Simulation summary

Compound & Symmetry & Functional & Debye characteristic temperature from elastic data [K] & measured \\
\hline
trigonal Zr$_{2}$N$_{2}$Te & P$\bar{3}$m1, No. 164 & PET-OMAD-S (machine-learned potential) & 419.4 & - \\
α-MoB$_{2}$ & - & PBEsol & 761.0 & MoB2 (phase not stated): Debye temperature 534 K (calorimetric, low temperature, acoustic modes only convention, low-temperature heat capacity) \\